First-principles data

Calculations on ZnSiAsP [I212121] with DFT-r2SCAN yield a D_calc of 4.11 g cm⁻³, an energy relative to the most stable decomposition products of 8 meV atom⁻¹ and a cohesive energy of the solid of 3.43 eV/atom.

With DFT-r2SCAN, we obtain for O3 Si1 Sr1 [P-1, #2] a ΔHf of -3.3 eV/atom. Experimentally, O3 Si1 Sr1 (C2/c) has a formation enthalpy of -371.2 kcal/mol (single crystal, 298 K).

Calculations on Bi2 Ni1 O6 [P312, #149] with r2SCAN+U, of the electrons alone, at long wavelengths yield a Δn of 0.001 and a real part of the refractive index of 3.151.

With a learned potential, Reuss's bound at 300 K, on a structure that the potential relaxed and DFT didn't, we obtain for Al1 O6 Y3 [Cmc21, #36] a KR (300 K, MLIP) of 148.9 GPa.